Relaxed structures from a DFT study of interstitial Mo in MgZnO2 (Pmc21)

They can include metastable forms and reference structures, such as a clean host or a free molecule. Learned potentials proposed many of the starting structures, and made any amorphous part.

A periodic cell (Mg40MoO80Zn40, charge +2, atomic moments summing to 1.8 μB), relaxed in r2SCAN with forces of up to 0.17 eV/Å left:
161
Lattice="13.0582 0 0 6.5291 5.614 -10.3053 6.5291 11.228 5.1527" pbc="T T T"
Mg 6.544 4.628 -7.836
Mg 16.309 4.65 -7.817
Zn 8.203 7.479 -7.777
Zn 14.642 7.494 -7.772
Mg 9.791 10.275 -7.759
Mg 9.803 4.675 -7.721
Mg 13.034 4.687 -7.728
Zn 11.421 7.505 -7.741
Zn 17.941 7.519 -7.718
Mg 13.052 10.252 -7.717
Mg 16.317 10.282 -7.729
Mg 19.583 10.297 -7.7
O 6.548 6.501 -7.282
O 16.285 6.514 -7.27
O 14.683 9.358 -7.176
O 17.946 9.386 -7.153
O 21.233 9.353 -7.223
O 16.331 12.173 -7.169
O 9.806 6.538 -7.125
O 13.036 6.549 -7.12
O 11.409 9.385 -7.125
O 13.105 12.116 -7.055
O 22.774 12.112 -7.036
Mg 6.552 6.539 -5.322
Mg 16.25 6.527 -5.321
Zn 8.2 9.347 -5.267
Mg 19.582 12.322 -5.336
Zn 4.898 3.779 -5.218
Zn 8.159 3.758 -5.172
Zn 14.666 3.765 -5.163
Mg 9.8 6.573 -5.168
Mg 13.038 6.584 -5.154
Zn 14.671 9.344 -5.201
Mg 16.331 12.214 -5.208
Zn 17.945 15.003 -5.17
Zn 11.42 3.757 -5.136
Zn 11.409 9.359 -5.136
Zn 17.95 9.386 -5.142
Mg 13.104 12.14 -5.075
Mg 22.787 12.137 -5.063
Zn 24.465 14.939 -5.074
Zn 14.777 14.954 -5.107
Zn 21.157 14.98 -5.127
O 17.93 7.382 -4.858
O 19.671 10.44 -4.889
O 16.257 10.356 -4.67
O 13.065 15.935 -4.705
O 22.839 15.945 -4.665
O 6.526 4.722 -4.582
O 9.78 4.707 -4.554
O 16.32 4.702 -4.598
O 8.132 7.475 -4.625
O 14.698 7.464 -4.586
O 11.417 13.05 -4.601
O 17.958 13.113 -4.585
O 13.048 4.713 -4.544
O 11.411 7.477 -4.546
O 9.764 10.269 -4.486
O 13.051 10.271 -4.525
O 14.715 13.093 -4.536
O 21.184 13.114 -4.537
O 16.344 15.966 -4.537
O 19.564 15.96 -4.548
Zn 17.776 7.335 -2.959
Mg 19.673 10.543 -2.98
O 18.078 9.358 -2.851
Zn 8.188 7.472 -2.679
Mg 16.353 10.287 -2.711
Zn 4.899 1.917 -2.613
Zn 8.142 1.944 -2.574
Zn 14.684 1.922 -2.566
Mg 6.505 4.725 -2.609
Mg 9.781 4.695 -2.58
Mg 13.052 4.701 -2.567
Mg 16.305 4.657 -2.625
Zn 11.43 7.497 -2.566
Zn 14.676 7.501 -2.605
Mg 13.072 10.257 -2.566
Zn 11.425 13.067 -2.571
Zn 14.729 13.081 -2.55
Zn 17.944 13.127 -2.594
Zn 11.429 1.941 -2.535
Mg 9.76 10.254 -2.527
Zn 21.206 13.148 -2.546
O 11.425 14.979 -2.084
O 4.894 3.801 -2.018
O 8.125 3.833 -2.002
O 11.412 3.824 -1.98
O 14.686 3.801 -1.996
O 16.326 6.54 -1.998
O 9.756 6.58 -1.977
O 13.067 6.575 -1.954
O 6.441 6.673 -1.961
O 7.987 9.401 -2.004
O 11.413 9.385 -1.983
O 14.758 9.391 -1.996
O 9.769 12.146 -1.99
O 13.067 12.142 -1.995
O 16.358 12.104 -1.952
O 14.691 14.978 -2.019
O 17.95 14.982 -1.974
O 21.212 15.019 -2.007
O 13.056 1.046 -1.871
O 19.579 12.171 -1.948
Zn 19.108 8.711 -1.364
Mg 3.278 0.982 -0.033
Mg 6.509 0.979 -0.033
Mg 9.784 1.041 0.048
Zn 4.885 3.747 -0.027
Zn 8.159 3.767 -0.007
Zn 11.427 3.808 0.015
Zn 14.687 3.781 -0.001
Mg 9.781 6.592 0.002
Mg 13.068 6.597 0.031
Mg 16.318 6.557 -0.038
Zn 11.438 9.389 -0.012
Zn 14.665 9.37 -0.04
Mg 9.792 12.231 -0.009
Mg 13.065 12.218 -0.018
Mg 16.337 12.218 0.009
Mg 19.591 12.223 0.024
Mg 13.057 1.061 0.095
Mg 6.527 6.522 0.069
Zn 8.177 9.379 0.081
O 11.412 7.516 0.538
O 11.432 13.126 0.543
O 1.676 1.9 0.559
O 4.894 1.885 0.576
O 8.119 1.893 0.554
O 11.409 1.93 0.6
O 3.28 4.728 0.584
O 6.509 4.69 0.616
O 9.77 4.732 0.597
O 13.069 4.728 0.613
O 8.131 7.498 0.607
O 14.741 7.521 0.558
O 9.778 10.342 0.571
O 13.086 10.34 0.581
O 14.703 13.099 0.579
O 17.959 13.092 0.621
O 21.217 13.113 0.587
O 16.392 10.302 0.748
Mo 18.049 9.328 0.758
O 17.924 7.398 0.866
O 19.631 10.409 0.97
Zn 11.391 7.538 2.516
Zn 14.714 7.521 2.541
Zn 8.164 7.496 2.609
Mg 9.803 10.316 2.561
Mg 13.045 10.31 2.559
Zn 4.877 7.351 2.938
Mg 16.253 10.363 2.854
O 13.048 6.612 3.031
Mg 6.6 10.373 3.011
O 11.421 9.407 3.144
O 17.942 9.366 3.142
O 9.799 12.184 3.143
O 13.052 12.181 3.145
O 8.227 9.363 3.208
O 14.644 9.378 3.182
O 16.307 12.248 3.219

A periodic cell (Mg40MoO80Zn40, charge +3, atomic moments summing to 0.9 μB), relaxed in r2SCAN with forces of up to 0.14 eV/Å left:
161
Lattice="13.0582 0 0 6.5291 5.614 -10.3053 6.5291 11.228 5.1527" pbc="T T T"
Mg 16.306 4.651 -7.88
Mg 6.568 4.666 -7.81
Zn 8.189 7.492 -7.761
Zn 14.641 7.497 -7.756
Mg 9.804 4.683 -7.717
Mg 13.034 4.697 -7.726
Zn 11.406 7.501 -7.734
Zn 17.947 7.528 -7.731
Mg 9.767 10.244 -7.74
Mg 13.054 10.197 -7.673
Mg 16.309 10.284 -7.736
Mg 19.576 10.289 -7.735
O 16.3 6.501 -7.303
O 6.535 6.523 -7.247
O 17.941 9.391 -7.168
O 21.201 9.355 -7.177
O 19.579 12.189 -7.22
O 9.788 6.543 -7.117
O 13.033 6.556 -7.125
O 14.705 9.349 -7.132
O 11.388 9.374 -7.098
O 13.115 12.087 -7.076
O 16.342 12.157 -7.129
O 22.754 12.085 -7.018
Mg 16.271 6.538 -5.337
Mg 6.532 6.562 -5.288
Mg 19.566 12.256 -5.281
Zn 4.902 3.781 -5.244
Zn 8.144 3.768 -5.161
Zn 14.683 3.785 -5.2
Mg 9.784 6.573 -5.161
Mg 13.032 6.587 -5.161
Zn 8.158 9.339 -5.221
Zn 17.932 9.393 -5.18
Mg 16.338 12.193 -5.162
Zn 17.952 14.999 -5.169
Zn 11.415 3.782 -5.141
Zn 11.378 9.341 -5.112
Zn 14.69 9.346 -5.15
Mg 13.111 12.11 -5.094
Mg 22.772 12.102 -5.052
Zn 21.088 14.918 -5.126
Zn 14.805 14.952 -5.121
Zn 24.576 14.874 -4.888
O 17.923 7.433 -4.794
O 19.61 10.384 -4.76
O 22.9 15.911 -4.843
O 13.088 15.949 -4.703
O 6.509 4.736 -4.575
O 13.06 4.713 -4.567
O 16.334 4.711 -4.625
O 14.703 7.45 -4.606
O 8.12 7.468 -4.585
O 16.293 10.331 -4.585
O 11.415 13.004 -4.616
O 14.699 13.093 -4.557
O 17.963 13.118 -4.579
O 9.769 4.709 -4.549
O 11.401 7.464 -4.541
O 9.734 10.247 -4.453
O 13.037 10.255 -4.535
O 21.178 13.083 -4.528
O 16.354 15.968 -4.538
O 19.576 15.966 -4.548
Zn 17.747 7.403 -2.891
Mg 19.6 10.496 -2.858
Zn 8.196 7.461 -2.65
Zn 4.915 1.927 -2.613
Zn 8.156 1.918 -2.579
Zn 11.424 1.939 -2.551
Zn 14.703 1.937 -2.578
Mg 6.501 4.731 -2.59
Mg 9.774 4.688 -2.577
Mg 13.049 4.69 -2.589
Mg 16.311 4.662 -2.645
Zn 11.414 7.493 -2.567
Zn 14.655 7.475 -2.638
Mg 13.031 10.251 -2.579
Mg 16.317 10.294 -2.616
Zn 14.699 13.101 -2.566
Zn 17.945 13.144 -2.597
O 18.026 9.357 -2.503
Mg 9.728 10.244 -2.494
Zn 11.412 13.033 -2.548
Zn 21.192 13.129 -2.537
O 11.428 14.977 -2.165
O 21.226 15.021 -2.056
O 4.891 3.806 -2.008
O 8.12 3.814 -2.003
O 11.408 3.817 -1.99
O 14.69 3.81 -2.005
O 16.304 6.535 -1.989
O 9.755 6.567 -1.957
O 13.047 6.561 -1.969
O 11.387 9.377 -1.964
O 14.693 9.362 -2.027
O 9.757 12.14 -1.975
O 13.059 12.133 -1.997
O 16.333 12.157 -1.992
O 14.689 14.989 -2.012
O 17.953 14.997 -1.977
O 13.065 1.057 -1.885
O 6.441 6.671 -1.874
O 7.974 9.385 -1.924
O 19.564 12.18 -1.928
Zn 19.233 8.599 -1.207
Zn 14.563 9.299 -0.089
Mg 3.279 0.988 -0.027
Mg 6.507 0.988 -0.03
Zn 4.871 3.738 -0.019
Zn 8.147 3.765 -0.015
Zn 11.421 3.823 -0.001
Zn 14.685 3.772 -0.021
Mg 16.27 6.529 -0.034
Mg 9.763 6.596 0.015
Mg 13.035 6.58 0.004
Zn 11.43 9.379 0.01
Mg 9.794 12.241 0.005
Mg 13.065 12.212 -0.018
Mg 16.326 12.28 -0.042
Mg 19.584 12.271 0.036
Mg 9.792 1.098 0.052
Mg 13.067 1.077 0.073
Mg 6.5 6.481 0.184
Zn 8.19 9.401 0.178
O 16.456 10.259 0.278
O 11.439 13.14 0.533
O 1.676 1.903 0.574
O 4.892 1.88 0.587
O 8.12 1.891 0.567
O 11.426 1.942 0.593
O 3.266 4.708 0.606
O 9.758 4.73 0.594
O 13.066 4.723 0.596
O 8.111 7.502 0.642
O 11.4 7.506 0.564
O 14.698 7.494 0.569
O 13.08 10.337 0.587
O 9.792 10.36 0.601
O 14.695 13.104 0.579
O 17.94 13.115 0.614
O 21.223 13.138 0.579
O 6.5 4.644 0.662
Mo 17.948 9.379 0.79
O 17.84 7.415 0.862
O 19.574 10.459 0.937
Zn 11.411 7.518 2.548
Zn 14.692 7.49 2.55
Zn 8.189 7.486 2.648
Mg 9.858 10.325 2.584
Mg 13.093 10.306 2.562
Zn 4.866 7.242 2.913
O 18.051 9.298 2.877
Mg 6.662 10.402 2.952
O 9.808 12.195 3.147
O 13.059 12.178 3.149
O 8.261 9.372 3.193
O 11.467 9.398 3.151
O 14.694 9.354 3.175
O 16.328 12.203 3.213
Mg 16.355 10.285 3.304

A periodic cell (Mg40MoO80Zn40, charge +5, atomic moments summing to 0.9 μB), relaxed in r2SCAN with forces of up to 0.18 eV/Å left:
161
Lattice="13.0582 0 0 6.5291 5.614 -10.3053 6.5291 11.228 5.1527" pbc="T T T"
Mg 6.508 4.679 -7.873
Zn 11.52 7.475 -7.854
Mg 13.074 4.644 -7.78
Mg 16.33 4.647 -7.759
Mg 9.799 4.66 -7.827
Zn 8.121 7.476 -7.843
Zn 14.709 7.351 -7.667
Zn 17.968 7.421 -7.703
Mg 9.78 10.254 -7.691
Mg 12.971 10.277 -7.672
Mg 16.391 10.185 -7.623
Mg 19.671 10.265 -7.631
O 9.813 6.556 -7.345
O 14.668 9.333 -7.293
O 13.008 12.155 -7.187
O 6.565 6.492 -7.136
O 13.048 6.499 -7.113
O 16.355 6.499 -7.087
O 11.39 9.302 -7.103
O 18.032 9.314 -7.139
O 19.653 12.13 -7.067
O 22.849 12.118 -7.101
O 21.263 9.267 -7.006
Zn 7.809 3.459 -5.49
Mg 9.958 7.063 -5.543
Zn 11.606 3.682 -5.28
Mg 16.34 12.216 -5.325
Zn 4.628 3.61 -5.247
Zn 14.666 3.755 -5.158
Mg 6.507 6.652 -5.223
Zn 14.688 9.344 -5.206
Mg 13.052 12.222 -5.204
Zn 14.704 15.005 -5.23
Zn 17.986 14.995 -5.176
Zn 21.241 14.956 -5.176
Zn 24.465 14.965 -5.216
Mg 13.084 6.574 -5.148
Mg 16.337 6.579 -5.122
Zn 11.493 9.445 -5.116
Zn 17.977 9.354 -5.136
Zn 8.178 9.505 -5.066
Mg 19.616 12.204 -5.105
Mg 22.863 12.208 -5.136
O 9.854 4.913 -4.786
O 16.327 10.339 -4.711
O 14.718 13.1 -4.719
O 17.942 13.092 -4.656
O 13.059 15.91 -4.654
O 11.491 7.542 -4.551
O 14.706 7.494 -4.583
O 13.117 10.358 -4.594
O 11.442 13.104 -4.577
O 16.329 15.92 -4.629
O 19.614 15.925 -4.583
O 22.866 15.913 -4.56
O 13.043 4.714 -4.526
O 16.323 4.711 -4.527
O 8.284 7.224 -4.468
O 17.982 7.473 -4.545
O 9.828 10.312 -4.506
O 19.593 10.303 -4.508
O 21.241 13.094 -4.532
O 6.906 4.864 -4.362
Mo 8.673 5.476 -3.639
Mg 16.325 10.284 -2.682
Zn 14.716 13.042 -2.748
Zn 17.941 13.103 -2.669
Zn 4.879 1.827 -2.568
Zn 8.204 1.889 -2.642
Zn 11.431 1.908 -2.594
Zn 14.693 1.885 -2.588
Mg 13.045 4.659 -2.562
Mg 16.274 4.665 -2.566
Zn 11.499 7.517 -2.586
Zn 14.699 7.495 -2.575
Zn 17.958 7.495 -2.557
Mg 13.084 10.284 -2.602
Zn 11.458 13.102 -2.611
Zn 21.237 13.114 -2.551
Mg 9.838 10.334 -2.531
Mg 19.567 10.331 -2.529
Mg 6.382 4.591 -2.361
O 8.303 4.026 -2.293
O 9.667 6.379 -2.181
O 16.321 12.155 -2.053
O 14.663 14.979 -2.142
O 4.796 3.703 -1.955
O 14.669 3.763 -1.99
O 6.604 6.483 -1.951
O 13.045 6.527 -1.963
O 16.338 6.531 -1.983
O 11.44 9.359 -1.994
O 14.713 9.377 -2.038
O 17.947 9.372 -2.03
O 13.096 12.17 -2.009
O 19.564 12.208 -1.983
O 11.472 15.007 -1.975
O 17.942 14.993 -2.046
O 21.231 15.007 -1.974
O 8.18 9.506 -1.922
O 9.835 12.199 -1.949
O 11.52 3.716 -1.799
Zn 8.153 7.652 -1.839
Mg 9.919 4.59 -1.353
Mg 6.566 0.928 -0.06
Mg 13.08 0.921 -0.088
Mg 16.331 12.19 -0.085
Mg 9.822 0.92 -0.021
Mg 3.269 0.958 -0.027
Zn 4.807 3.713 0.037
Zn 14.741 3.76 -0.028
Mg 13.103 6.579 0.013
Mg 16.307 6.578 -0.004
Zn 11.459 9.357 0.006
Zn 14.717 9.366 -0.039
Zn 17.904 9.383 -0.03
Mg 13.045 12.111 -0.039
Mg 9.796 12.185 0.017
Mg 19.569 12.225 -0.006
Mg 6.459 6.557 0.078
Zn 8.155 9.532 0.125
Zn 11.758 3.585 0.197
O 8.134 7.52 0.446
O 4.94 1.839 0.511
O 1.617 1.873 0.519
O 14.673 13.082 0.544
O 8.192 1.8 0.605
O 11.458 1.765 0.629
Zn 8.087 3.676 0.613
O 3.263 4.715 0.649
O 6.48 4.68 0.609
O 9.826 4.654 0.59
O 11.497 7.491 0.614
O 14.709 7.502 0.589
O 17.924 7.503 0.564
O 9.847 10.324 0.614
O 13.082 10.293 0.588
O 16.31 10.359 0.576
O 19.529 10.354 0.575
O 11.467 13.095 0.587
O 17.915 13.146 0.575
O 21.223 13.109 0.573
O 13.169 4.736 0.713
Mg 9.815 6.634 0.787
Zn 4.814 7.519 2.55
Mg 16.314 10.319 2.54
Mg 19.546 10.308 2.544
Zn 14.731 7.507 2.573
Zn 8.027 7.556 2.599
Zn 11.622 7.563 2.629
Mg 9.823 10.29 2.584
Mg 13.105 10.308 2.553
O 9.792 6.551 2.893
O 8.15 9.402 3.069
O 11.468 9.413 3.146
O 17.931 9.387 3.119
O 13.117 12.221 3.127
O 19.576 12.171 3.117
O 14.712 9.386 3.153
O 9.785 12.153 3.159
O 16.315 12.218 3.165

A periodic cell (Mg16MoO32Zn16, charge +4, atomic moments summing to 1.9 μB), relaxed in r2SCAN with forces of up to 0.25 eV/Å left:
65
Lattice="-6.5291 5.614 5.1527 -6.5291 5.614 -5.1527 -6.5291 -5.614 5.1527" pbc="T T T"
Mg -6.583 4.618 -2.76
O -4.945 3.739 -2.156
O -8.186 3.757 -2.043
O -9.799 6.639 -1.994
Zn -4.998 3.596 -0.249
Mg -6.515 0.935 -0.071
Zn -8.256 3.747 -0.092
Mg -3.297 0.962 -0.048
Mg -9.79 6.613 -0.027
Zn -11.525 9.295 0.027
Zn -11.453 3.995 0.114
O -11.471 1.965 0.369
O -13.122 10.298 0.392
Mg -9.79 1 0.519
O -8.1 1.92 0.484
O -4.916 1.884 0.536
O -11.438 7.473 0.546
O -13.159 4.75 0.602
O -9.741 4.753 0.615
O -6.348 4.84 0.75
Mg -9.796 -1.09 2.408
Zn -8.039 1.909 2.445
Zn -14.735 1.907 2.46
Zn -11.553 1.939 2.467
Zn -4.874 1.925 2.503
Zn -11.439 7.408 2.524
Zn -14.701 7.487 2.486
Mg -6.528 -0.857 2.601
Mg -3.263 -0.842 2.558
Mg -13.072 4.674 2.561
Mg -9.847 4.679 2.576
O -9.81 0.893 2.667
Mg -6.733 4.551 2.854
O -13.097 0.869 2.956
O -4.852 3.935 3.004
O -16.477 6.463 2.999
O -8.154 -1.858 3.112
O -13.108 6.543 3.124
O -9.774 6.549 3.144
O -6.503 1.025 3.17
O -11.453 3.734 3.152
O -8.336 3.657 3.202
O -4.884 -1.631 3.26
O -14.541 3.662 3.271
Zn -4.864 -3.464 3.361
Mg -16.14 4.585 3.521
Mg -9.685 1.1 4.639
Mg -13.157 0.98 4.895
Mg -6.599 -4.638 5.144
Zn -8.189 -1.833 5.101
Mg -6.559 0.994 5.137
Zn -11.415 3.716 5.163
Zn -8.302 3.721 5.189
Zn -14.449 3.637 5.27
O -9.954 -0.721 5.524
O -11.382 1.684 5.482
O -16.302 4.636 5.517
O -8.211 -3.696 5.642
O -14.661 1.806 5.749
O -8.226 1.846 5.671
O -12.982 4.724 5.797
O -9.847 4.724 5.756
Mo -11.217 0.064 6.766
Zn -14.659 1.846 7.707
O -12.877 0.873 8.216

A periodic cell (Mg16MoO32Zn16, charge +4, atomic moments summing to 1.9 μB), relaxed in r2SCAN with forces of up to 0.24 eV/Å left:
65
Lattice="-6.5291 5.614 5.1527 -6.5291 5.614 -5.1527 -6.5291 -5.614 5.1527" pbc="T T T"
Mg -9.662 4.623 -2.666
Mg -6.534 4.606 -2.467
O -4.871 3.705 -2.002
O -8.165 3.741 -1.866
O -9.893 6.535 -1.803
Mo -11.138 5.653 -0.531
Mg -9.655 8.059 -0.447
Mg -6.485 1.043 -0.148
Mg -3.257 1.015 -0.012
Zn -4.865 3.809 -0.017
Mg -9.739 0.77 0.085
Zn -8.136 3.693 0.085
Zn -11.622 9.544 0.092
Zn -11.52 3.211 0.155
Mg -13.263 6.725 0.461
O -11.349 7.446 0.527
O -8.131 1.779 0.642
O -4.895 1.92 0.558
O -9.976 4.557 0.585
O -12.834 4.728 0.575
O -6.523 4.667 0.647
O -11.446 1.482 0.727
O -13.22 10.256 0.715
Zn -5.072 1.951 2.436
Zn -14.487 1.862 2.534
Mg -9.75 -1.054 2.576
Mg -6.495 -0.965 2.598
Zn -8.198 1.835 2.612
Mg -13.043 4.586 2.608
Mg -9.796 4.647 2.602
Mg -6.49 4.638 2.603
Mg -16.299 4.664 2.601
Zn -11.32 7.459 2.592
Zn -11.392 1.742 2.72
Zn -14.822 7.519 2.684
O -13.075 6.531 2.97
O -8.136 3.702 3.127
O -8.085 -1.884 3.17
O -9.728 0.813 3.208
O -11.416 3.668 3.157
O -9.754 6.507 3.188
O -13.055 0.856 3.273
O -14.723 3.662 3.294
O -4.825 3.68 3.292
O -16.361 6.498 3.286
O -4.8 -1.725 3.363
O -6.298 0.803 3.535
Zn -8.157 -1.848 5.111
Zn -11.348 3.737 5.149
Zn -8.264 3.745 5.095
Mg -6.63 -4.771 5.17
Mg -13.103 0.941 5.235
Mg -9.867 0.934 5.179
Zn -14.334 3.887 5.293
O -16.281 4.432 5.71
O -9.793 4.774 5.74
O -8.146 -3.701 5.782
O -9.738 -0.923 5.8
O -11.464 1.893 5.809
O -14.624 2.013 5.752
O -12.851 4.88 5.819
O -8.376 1.957 5.851
Zn -14.674 1.834 7.703
Zn -11.42 1.799 7.76
O -13.044 0.897 8.371

A periodic cell (Mg16MoO32Zn16, charge +4, atomic moments summing to 1.8 μB), relaxed in r2SCAN with forces of up to 0.11 eV/Å left:
65
Lattice="-6.5291 5.614 5.1527 -6.5291 5.614 -5.1527 -6.5291 -5.614 5.1527" pbc="T T T"
Mg -9.757 4.639 -2.561
Mg -6.422 4.684 -2.606
O -4.582 3.819 -2.349
O -8.06 3.841 -1.952
O -9.755 6.52 -1.979
Zn -11.664 9.397 -0.322
Mg -9.759 1 -0.123
Mg -3.228 0.938 -0.008
Zn -11.352 3.751 0.012
Zn -8.165 3.751 0.009
Mg -9.757 6.498 -0.046
Mg -12.957 6.654 0.006
Mg -13.002 0.987 0.059
Mg -6.516 0.984 0.058
O -11.349 1.863 0.611
O -8.167 1.863 0.611
O -4.848 1.859 0.564
Zn -5.051 3.721 0.64
O -9.758 4.703 0.634
O -12.932 4.801 0.621
O -6.588 4.808 0.622
O -11.257 7.642 0.607
O -13.034 10.342 0.582
Mg -6.569 -0.929 2.548
Zn -14.646 1.728 2.571
Zn -4.867 1.726 2.573
Zn -11.434 1.95 2.575
Zn -8.075 1.951 2.573
Mg -9.757 4.664 2.589
Mg -12.887 4.756 2.584
Mg -6.629 4.759 2.586
Zn -11.434 7.403 2.662
Zn -14.531 7.614 2.653
O -8.41 -1.791 2.8
O -14.554 3.734 2.861
O -4.968 3.73 2.864
Mg -16.292 4.661 2.933
O -16.288 6.643 2.931
O -4.927 -1.768 3.201
O -12.98 0.923 3.193
O -6.535 0.923 3.195
O -11.362 3.771 3.202
O -8.154 3.771 3.201
O -9.754 6.571 3.157
O -13.015 6.568 3.256
O -9.758 1.007 3.417
Mo -9.76 -0.784 3.773
Zn -14.384 3.785 4.828
O -16.289 4.615 5.027
Mg -13.087 1.045 5.156
Zn -11.36 3.783 5.177
Zn -8.159 3.776 5.176
O -8.14 -3.753 5.717
O -9.763 -0.856 5.738
O -13.015 4.728 5.736
Zn -7.955 -1.887 5.802
O -11.513 1.943 5.825
O -8.005 1.937 5.825
O -14.787 2.031 5.758
O -9.758 4.711 5.789
Mg -9.761 1.195 5.916
Mg -16.289 3.314 6.482
Zn -14.605 1.794 7.811
Zn -11.513 2.007 7.804
O -13.026 0.957 8.409

A periodic cell (Mg40MoO80Zn40, charge +4, atomic moments summing to 1.8 μB), relaxed in r2SCAN with forces of up to 0.18 eV/Å left:
161
Lattice="13.0582 0 0 6.5291 5.614 -10.3053 6.5291 11.228 5.1527" pbc="T T T"
Mg 16.322 10.254 -7.965
Zn 8.014 7.636 -7.767
Zn 11.563 7.635 -7.766
Mg 6.49 4.684 -7.735
Mg 13.098 4.685 -7.735
Mg 16.323 4.674 -7.691
Zn 14.699 7.494 -7.726
Zn 17.944 7.493 -7.724
Mg 9.792 10.318 -7.704
Mg 13.066 10.34 -7.722
Mg 19.578 10.344 -7.721
O 9.791 6.738 -7.324
O 16.322 12.116 -7.3
O 14.713 9.4 -7.227
O 17.932 9.401 -7.228
Mo 9.798 4.896 -7.137
O 6.544 6.531 -7.115
O 13.04 6.532 -7.117
O 16.321 6.55 -7.124
O 11.443 9.44 -7.112
O 21.199 9.44 -7.113
O 13.091 12.21 -7.118
O 19.552 12.213 -7.117
O 22.85 12.18 -7.098
Mg 16.324 12.061 -5.37
Mg 16.323 6.604 -5.151
Zn 14.694 9.379 -5.215
Zn 17.955 9.379 -5.216
Mg 13.085 12.235 -5.159
Mg 19.563 12.237 -5.159
Zn 21.264 14.99 -5.161
Zn 24.447 14.989 -5.163
Zn 14.578 15.063 -5.244
Zn 18.065 15.068 -5.242
Zn 4.868 3.743 -5.116
Zn 14.727 3.745 -5.115
O 9.794 4.75 -5.081
Mg 6.516 6.611 -5.146
Mg 13.072 6.612 -5.146
Zn 8.16 9.412 -5.13
Zn 11.43 9.412 -5.128
Mg 22.853 12.213 -5.135
Zn 8.073 3.706 -4.925
Zn 11.516 3.707 -4.931
O 6.522 4.732 -4.552
O 13.068 4.732 -4.553
O 14.695 7.521 -4.581
O 17.951 7.522 -4.58
O 16.325 10.316 -4.585
O 13.096 10.369 -4.561
O 19.552 10.371 -4.563
O 16.326 4.737 -4.542
O 8.112 7.531 -4.52
O 11.476 7.531 -4.519
O 9.794 10.343 -4.532
O 11.454 13.116 -4.548
O 14.811 13.146 -4.487
O 17.835 13.148 -4.487
O 21.195 13.116 -4.548
O 13.039 15.944 -4.534
O 19.61 15.942 -4.535
O 22.855 15.941 -4.508
Mg 9.793 6.623 -4.415
O 16.321 15.845 -4.311
Mg 16.322 14.019 -3.537
Zn 8.142 1.806 -2.569
Zn 11.441 1.807 -2.567
Mg 6.471 4.678 -2.567
Mg 13.115 4.679 -2.568
Mg 16.322 4.694 -2.568
Zn 14.729 7.54 -2.593
Zn 17.915 7.539 -2.591
Mg 13.029 10.242 -2.595
Mg 19.616 10.243 -2.598
Mg 9.793 10.29 -2.567
Mg 16.322 10.306 -2.627
Zn 11.352 13.132 -2.58
Zn 21.292 13.134 -2.579
Zn 4.847 1.865 -2.501
Zn 14.737 1.863 -2.504
Zn 8.02 7.535 -2.521
Zn 11.565 7.534 -2.519
Zn 14.447 12.893 -2.436
Zn 18.199 12.891 -2.44
O 9.792 6.515 -2.225
O 8.097 3.714 -2.053
O 11.49 3.715 -2.054
O 16.324 12.325 -2.084
O 14.767 14.939 -2.067
O 17.877 14.941 -2.074
O 4.871 3.756 -1.975
O 14.715 3.756 -1.977
O 6.465 6.538 -1.963
O 13.121 6.538 -1.963
O 16.321 6.568 -1.969
O 8.175 9.377 -1.981
O 11.409 9.377 -1.978
O 14.698 9.433 -2.001
O 17.948 9.434 -2.002
O 11.44 14.988 -1.955
O 21.207 14.99 -1.954
Mg 9.793 4.582 -1.906
O 12.9 12.08 -1.88
O 19.745 12.08 -1.88
O 9.793 12.151 -1.945
Mg 9.792 6.689 -0.118
Mg 6.536 0.962 -0.022
Mg 9.794 0.953 0
Mg 13.051 0.964 -0.023
Zn 8.013 3.696 -0.006
Zn 11.576 3.698 -0.003
Zn 4.857 3.763 0.002
Zn 14.727 3.764 0
Mg 6.487 6.591 0.001
Mg 13.1 6.596 0
Mg 16.323 6.593 0.007
Zn 8.154 9.404 -0.002
Zn 11.422 9.406 0
Zn 14.696 9.371 -0.01
Zn 17.953 9.371 -0.01
Mg 9.794 12.205 0.017
Mg 16.323 12.19 -0.03
Mg 3.263 0.934 0.138
Mg 12.986 12.154 0.101
Mg 19.659 12.159 0.099
O 9.795 4.714 0.246
O 8.153 7.492 0.503
O 11.431 7.494 0.503
O 14.68 13.065 0.537
O 17.965 13.067 0.538
O 1.607 1.872 0.587
O 4.92 1.871 0.586
O 8.16 1.86 0.582
O 11.427 1.861 0.583
O 3.263 4.723 0.632
O 6.5 4.724 0.609
O 13.087 4.729 0.61
O 14.703 7.507 0.605
O 17.943 7.507 0.604
O 9.79 10.333 0.606
O 13.059 10.288 0.624
O 16.324 10.346 0.565
O 19.584 10.294 0.625
O 11.399 13.112 0.657
O 21.247 13.113 0.656
Zn 8.157 7.497 2.478
Zn 11.428 7.5 2.477
Mg 16.323 10.274 2.543
Zn 4.883 7.504 2.586
Zn 14.702 7.507 2.586
Mg 6.519 10.254 2.572
Mg 9.791 10.296 2.555
Mg 13.067 10.253 2.572
O 8.178 9.361 3.154
O 11.405 9.362 3.155
O 14.699 9.388 3.176
O 17.947 9.386 3.175
O 13.039 12.123 3.164
O 16.321 12.148 3.168
O 19.602 12.125 3.164
O 9.792 12.096 3.31
